First-principles data

SiH$_3$OC(CH$_3$)(CHC(CH$_3$)(O))(a) → SiH$_2$OC(CH$_3$)(CHC(CH$_3$)(O))(a) + H(a) on iridium(100)
functional: harmonic transition-state theory on rev-vdW-DF2
remark: this method missed its lab check on barriers; it probably has a faster way to split; the saddle is mainly another motion than the bond's breaking
log10 of the site-normalized backward rate constant in s⁻¹ at unit coverages, 300 °C: -6.2
log10 of the fraction of gas-phase collisions with the surface that lead to reaction at 300 °C: 0.0

cubic elemental silicon (Si) in Fd-3m, interstitial Pd at the perfect 60° dislocation, Burgers vector 1/2⟨110⟩, line along ⟨110⟩, glide plane (111), core structure: glide set, with a 5/7 ring and its core atoms paired along the line, one defect per 15.4 Å of line
functional: DFT-r2SCAN
remark: this method missed its lab check
binding energy to the dislocation (positive = attractive) at a Fermi level 0.21 eV above the VBM: 0.98 eV
binding energy to the dislocation (positive = attractive) at a Fermi level 0.34 eV above the VBM: 0.98 eV

shorted metal-ferroelectric-metal structure of Pca2_1 ZrO$_2$(001) with W(110) as top and bottom electrodes, 8 cation planes thick, bcc W strained to fit the film, abrupt single-domain model, polarization counted from cubic fluorite, with 1/2 O removed and 1/2 F added for each outermost cation at its top interface, polarized away from the top interface
functional: PBEsol on r2SCAN+rVV10 geometries
remark: not checked against measurements
Δ(E$_{CBM}$ − E$_F$) at the top interface relative to the stoichiometric termination: -0.17 eV

the gas-phase abstraction RuOF4 + GeH3 → RuOF3 + GeH3F
functional: ωB97X-D3(BJ)
entropy of reaction at 298 K and 1 bar: 35.2 J/(mol K)
vibrational zero-point term in Δ$_r$H: 2.7 kJ/mol

h-boron nitride, carbon-oxygen pair ($\mathrm{C_{B}}$–$\mathrm{O_{N}}$), at the measured lattice, charge 0, atom: O with 2 B at 1.39 Å, part of the defect
functional: r2SCAN ΔSCF
remark: such values missed their lab check
O 1s XPS chemical shift vs. O on the N site (q = +1): -4.18 eV
O 1s initial-state CLS vs. O_N (q = +1): -4.05 eV
final-state screening term in ΔE$_B$(O 1s) relative to O_N(q = +1): -0.13 eV

a-InGaO (In:Ga = 1:1), O atom (of a hydroxyl; neighbours Ga at 1.92 Å (which has 4 O), In at 2.14 Å (5 O); H at 1.007 Å; 1.01 Å from the defect) at interstitial H (charge -1; as a hydroxyl; nearest metals Ga at 2.3 Å, Ga at 2.5 Å, In at 2.5 Å, In at 3.2 Å and In at 3.2 Å)
functional: r2SCAN ΔSCF
remark: a learned potential made the glass; metals trap two of the electrons, and in HSE06 such forms are almost never as stable as charge +1; includes a lasting rearrangement of the glass; without the cell's charged background, about 0.2 eV higher per unit of positive charge
E$_B$(O 1s) − ⟨E$_B$(O 1s, defect-free film)⟩: 0.83 eV

reaction CNH* → NH* + C* on Al-terminated D023-ZrAl3(110)
functional: harmonic transition-state theory on rev-vdW-DF2
remark: this method missed its lab check on barriers
log₁₀ of the forward rate constant k$_f$ (s⁻¹) at 200 °C: 8.0
log₁₀ of the forward rate constant k$_f$ (s⁻¹) at 300 °C: 8.9
log₁₀ of the forward rate constant k$_f$ (s⁻¹) at 400 °C: 9.6
log10 of the site-normalized backward rate constant in s⁻¹ at unit coverages, 300 °C: -0.8

sphalerite-type cadmium(II) telluride, yttrium at the cadmium position
functional: DFT-HSE06
remark: this method missed its lab check
most positive stable charge state: 1 e
lowest stable defect charge state: 0.00 e

hexagonal elemental ruthenium (Ru) in P6$_3$/mmc, Ta-O pair (Ta on Ru's site and interstitial O), 96-atom host supercell, defects separated by 1.94 Å, no host atom adjacent to both, 3 ruthenium atoms next to the oxygen
functional: RPBE on rescaled r2SCAN geometries
remark: not checked against measurements
binding energy (positive for attraction): 0.560 eV

one Cd atom on free-standing monolayer 1H-MoSe2 with one Se vacancy in the upper face, where it lands from above
functional: r2SCAN+rVV10
net Bader charge of Cd: 0.40 e
Hirshfeld spin population of Cd, N↑ − N↓: 0.12 μ_B
total magnetisation: 2 μ_B
minimum Cd–Mo separation: 2.83 Å

hafnium zirconate (HfZrO$_4$) in Pc, carbon-magnesium pair ($\mathrm{C_{O}}$–$\mathrm{Mg_{Hf}}$), polar orthorhombic phase, Hf and Zr in alternate (001) planes, charge -1, spin 1/2, on the O site with 2 Hf and 1 Zr at a mean 2.11 Å, about C1 symmetry, nucleus: Zr with 7 O at 2.02 to 2.28 Å and 1 C at 2.54 Å, 2.54 Å from the atom with the most spin
functional: PBEsol on HSE06 geometries
remark: the isotropic part is numerically unsure by about 3 MHz; the isotropic part lacks core polarization
isotropic hyperfine parameter a for zirconium-91: 5.90 MHz

cleavage of SiH$_2$Cl$_2$* into SiHCl$_2$* and H* on the (100) face of Co/Si-terminated CoSi predosed with 0.6 iPr-dad per square nanometre, 1.56 nm² cell, iPr-dad: 1,4-diisopropyl-1,4-diazabutadiene
functional: harmonic transition-state theory on RPBE//rev-vdW-DF2
log10 of the site-normalized backward rate constant in s⁻¹ at unit coverages, 300 °C: 11.6
log10 of the unblocked reaction probability per gas-surface encounter at 300 °C (no blocking by the layer): -0.1

hydroxylated monoclinic HfO$_2$ (-111) facet with 2.3 terminal OH and 2.3 μ-OH groups per nm², F atom (in F3S; bonded to S; F-S 1.70 Å) of reacted SF4 (split into F3S (on O) and F (on Hf)), surface concentration Γ = 0.76 nm⁻²
functional: HSE06 ΔSCF on r2SCAN+rVV10 geometries
remark: not checked against measurements; other products may be lower
ΔBE F 1s vs. gaseous SF$_4$ reference averaged over 4 F atoms bonded to S: -4.07 eV

(001)-oriented polar orthorhombic Hf$_{0.5}$Zr$_{0.5}$O$_2$ (space group Pca2_1) between short-circuited titanium-terminated TiN(111) electrodes, film 8 cation planes thick, ordered alloy, rock-salt TiN strained in-plane to the film, abrupt one-domain model, polarization measured against cubic fluorite, Nb-for-metal substitution in the electrode's first plane at the top interface, polarization toward the top interface
functional: HSE06 band edges on the r2SCAN+rVV10 line-up
remark: this method missed its lab check
electron barrier Φ$_e$ at the interface with negative bound polarization charge: 1.45 eV
electron Schottky barrier height with polarization pointing toward the interface: 2.25 eV
hole Schottky barrier height with polarization pointing away from the interface: 4.34 eV
E$_F$ − E$_V$ at the interface that the polarisation points towards: 3.53 eV

AlN(10-10), with one NH2 on each top Al and one H on each top N, band of the rock of NH2 bonded to Al (mixed with the Al-N stretch of NH2 bonded to Al; 2 modes per cell) at the reacting site after the step N-H* + MoO2Cl2 → N-MoO2Cl* + HCl, 0.9 nm² cell
functional: rev-vdW-DF2
remark: the product may have lower forms
harmonic vibrational frequency (intensity-weighted average): 741 1/cm

rhombohedral LaAlO3 in R-3c, N on O's site next to N on O's site, charge +2, C1 symmetry, local vibrational mode: the only one, mainly a stretch of N-N
functional: RPBE at r2SCAN's lattice
remark: its lab check passed, but had no case like this
harmonic frequency: 1354 1/cm

gas-phase reaction of TiBr$_4$ with CH$_3$C(O)OH to form Ti(CH$_3$C(O)O)Br$_3$ by proton transfer and HBr elimination
functional: ωB97X-D3(BJ)
entropy of reaction at 298 K and 1 bar: -8.6 J/(mol K)
vibrational zero-point term in Δ$_r$H: -13.6 kJ/mol

hydroxylated α-Al2O3(0001), with 15.3 bridging OH per nm², Al atom (in a molecule with no bond to the surface; bonded to 3 C) of intact adsorbed Al2Me6, coverage 0.73 per nm²
functional: r2SCAN on r2SCAN+rVV10 geometries
remark: partly dissociated, with a bond stretched by over 18%
net Bader charge of the aluminum atom in the ground state: 2.28 e
QTAIM charge of Al in the presence of the core hole, including the hole's charge: 2.25 e
adsorbate Bader electron gain in the core-hole state (overstates charge transfer): 0.07

bare (110)-oriented tungsten surface, Si atom (bonded to 3 Cl and Si; one of 2 alike) of intact adsorbed Si2Cl6, surface concentration Γ = 0.88 nm⁻²
functional: RPBE ΔSCF on r2SCAN+rVV10 geometries
remark: not checked against measurements; at best metastable, as a reacted form is lower
vacuum-referenced Si 2p3/2 binding-energy shift (work function of the adsorbate-free surface added) vs. gas-phase Si$_2$Cl$_6$ (Si bonded to 3 Cl and Si): -1.86 eV

amorphous Al$_2$O$_3$/amorphous In$_3$GaZn$_2$O$_8$ heterostructure, Al atom (bonded to 4 O at 1.73 to 1.85 Å; 2.1 Å from the defect's centre; 5.1 Å into the amorphous Al2O3 from the interface) at an O vacancy (charge +2; 5.2 Å into the amorphous Al2O3 from the interface) in a stack
functional: r2SCAN ΔSCF on HSE06 geometries
remark: atoms' shifts narrowly missed their lab check; one small model of the interface; includes a wider rearrangement of the stack; the frozen core made Al's shifts 12% off in test molecules; not converged with the cell's size
ΔBE(Al 2p) vs. the interior mean of defect-free amorphous Al$_2$O$_3$: 0.62 eV

aqueous-phase rupture of the Si–O linkage by H2O in gallium silicate modeled as the cluster SiF$_3$-OGa(OH)$_2$(H$_2$O), associative route in pure H₂O, 3 explicit waters in addition to the reactants
functional: ωB97M-V/C-PCM//B3LYP-D4
remark: this method missed its lab check; includes the metal's uptake of water; the metal may hold too few waters; forms with a further bridge, which can be much lower, were left out
complexation free energy at 25 °C (reactant complex minus separated reactants): -18.7 kJ/mol
relative Gibbs energy of TS1 (Si-O bond forming and H transfer, 25 °C, separated reactants taken as zero): 13.3 kJ/mol
Gibbs energy change from the separated reactants to the first intermediate (adduct) at 25 °C: -7.8 kJ/mol
relative free energy of the second transition structure (H transfer) at 25 °C, with the sum of the isolated reactants set to zero: 14.4 kJ/mol
Gibbs energy ΔG of the 2nd intermediate (addition complex) relative to the infinitely separated reactants at 25 °C: -4.6 kJ/mol
relative Gibbs energy of TS3 (Si-O scission, 25 °C, separated reactants = 0): 20.4 kJ/mol

reactant-side complex (gas-phase ligand exchange, VCl$_4$ + Zn(C$_2$H$_5$)$_2$ → V(C$_2$H$_5$)Cl$_3$ + Zn(C$_2$H$_5$)Cl), multiplicity = 2
functional: ωB97X-D3(BJ)
Zn-Cl bond distance (bond that forms during the reaction): 3.06 Å
bond order (Mayer) of the Zn–Cl bond formed on going from reactants to products: 0.05

monoanion [Co(C$_2$O$_4$)$_2$(H$_2$O)$_2$]⁻ in water solution, octahedral, singlet, ligand bound by 4 carboxyl O; ligand, in any protonation state: oxalate
functional: B3LYP-D4/C-PCM with 12 explicit outer waters
average Co–O(carboxyl) bond length: 1.901 Å
mean Co–O(aqua) distance: 1.929 Å
number of hydrogen bonds donated to outer-sphere water molecules: 4
number of H-bonds accepted from outer-shell waters: 6

a free-standing (100) film of 6 cation layers cut from polar orthorhombic (Pca21) HfO2, polar axis c, 1×2 cell, bare, doped with 2 Dy for Hf and 1 O vacancy per 51 Å² cell, dopants in the middle layers
functional: r2SCAN+rVV10
remark: not checked against measurements; the doped film is only metastable
mean change on doping in the bond vectors of cation layer 1, counted from the surface, mean of both faces: 0.18 Å
mean change on doping in the bond vectors of cation layer 2, counted from the surface, mean of both faces: 0.21 Å
mean change on doping in the bond vectors of cation layer 3, counted from the surface, mean of both faces: 0.23 Å